{"formula": "rhombohedral FrCrSe2(11-20) surface", "sg": "R-3m", "case": "t_film = 3.9 Å", "xc": "DFT (PBEsol)", "work function [eV]": 3.03}
{"formula": "tetragonal La2Au2Al(101) surface", "sg": "P4/mbm", "case": "t_film = 10.8 Å", "xc": "DFT (r2SCAN)", "work function [eV]": 2.79}
{"formula": "tetragonal BaScAs(101) surface", "sg": "P4/nmm", "case": "t_film = 15.9 Å", "xc": "optB88-vdW", "work function [eV]": 2.45}
{"formula": "Ni3AgSn2Bi", "sg": "Cm", "case": "(010) surface, 10.4 Å film", "xc": "r2SCAN+rVV10", "work function [eV]": 4.53}
{"formula": "ordered Hf0.25Zr0.75S2", "case": "arsenic dopant on a sulfur site (AsS) (next to 3 Zr) in a sheet, substitution level 1/24", "xc": "N12", "work function [eV]": 6.04}
{"formula": "cubic Cu3Ge(111) surface", "sg": "Pm-3m", "case": "t_film = 14.8 Å", "expt.": "Cu3Ge (ε1 (orthorhombic), Pmmn): work function = 4.47 eV (film, epitaxial on c-plane sapphire, twinned, average over surface, KPFM)", "xc": "r2SCAN+SOC", "work function [eV]": 4.78}
{"formula": "tetragonal NbCrN(101) surface", "sg": "P4/nmm", "case": "t_film = 5.5 Å", "xc": "hybrid DFT (HSE06)", "work function [eV]": 4.10}
{"formula": "orthorhombic Ti2ZnN(001) surface", "sg": "Cmcm", "case": "t_film = 6.2 Å", "xc": "MS-B86bl", "work function [eV]": 3.66}
{"formula": "tetragonal La2Rh2In(100) surface", "sg": "P4/mbm", "case": "t_film = 7.6 Å", "xc": "HSE12", "work function [eV]": 2.16}
{"formula": "HfZrAg", "sg": "I4mm", "case": "(110) surface, 6.8 Å film", "xc": "DFT (PBEsol)", "work function [eV]": 3.81}
{"formula": "Y3PSe2", "case": "(10-10) thin film, thickness ≈ 14 Å, indexed as {211} in the underlying cubic cell, Sc substituted for the outermost Y", "xc": "MS-B86bl", "work function [eV]": 3.46}
{"formula": "tetragonal Sc4ZrRh5(110) surface", "sg": "P4/mmm", "case": "t_film = 6.8 Å", "xc": "DFT (PBEsol)", "work function [eV]": 4.14}
{"formula": "WRu2", "sg": "I41/amd", "case": "(001) surface, 5.9 Å film", "xc": "WC", "work function [eV]": 4.65}
{"formula": "tetragonal IrPt(100) surface", "sg": "P4/nmm", "case": "t_film = 6.8 Å", "xc": "r2SCAN+SOC", "work function [eV]": 5.00}
{"formula": "hexagonal MgScGa(10-10) surface", "sg": "P63/mmc", "case": "t_film = 16.4 Å", "xc": "optB88-vdW", "work function [eV]": 3.91}
{"formula": "tetragonal V2CrCo(110) surface", "sg": "P4/mmm", "case": "t_film = 8.1 Å", "xc": "DFT (PBEsol)", "work function [eV]": 4.77}
{"formula": "cubic AuZnGe(110) surface", "sg": "F-43m", "case": "t_film = 4.3 Å", "xc": "DFT (PBEsol)", "work function [eV]": 4.64}
{"formula": "monoclinic Ni6AuZn5(001) surface", "sg": "P2/m", "case": "t_film = 12.5 Å", "xc": "vdW-DF-cx", "remark": "doubtful: the cells may differ in a second way, such as a distortion that only some of them made, so their differences needn't come from the stated change", "work function [eV]": 4.52}
{"formula": "monoclinic Hf2NiSi2(010) surface", "sg": "C2/m", "case": "t_film = 5.8 Å", "xc": "DFT (r2SCAN)", "work function [eV]": 4.31}
{"formula": "tetragonal Mg3Si2(100) surface", "sg": "P43212", "case": "t_film = 10.4 Å", "xc": "hybrid DFT (HSE06)", "work function [eV]": 3.55}
{"formula": "NbV6Mo2", "case": "(001) film, about 9 Å thick (on the ordered crystal's own axes), with Ti for the outermost V", "xc": "DFT (PBEsol)", "work function [eV]": 3.38}
{"formula": "rhombohedral BaSrCuGe(11-20) surface", "sg": "R3m", "case": "t_film = 6.5 Å", "xc": "EV93", "work function [eV]": 2.33}
{"formula": "tetragonal IrCo4Al5(110) surface", "sg": "P4/mmm", "case": "t_film = 4.1 Å", "xc": "DFT (PBEsol)", "work function [eV]": 4.87}
{"formula": "tetragonal Rh3Cu(100) surface", "sg": "I4/mmm", "case": "t_film = 9.3 Å", "xc": "optB88-vdW", "work function [eV]": 5.34}